Computed values

Ag3AuIn8 (space group I4/m) was studied in DFT-r2SCAN, where its ΔE relative to the P422 configuration equals 0.659 meV/atom.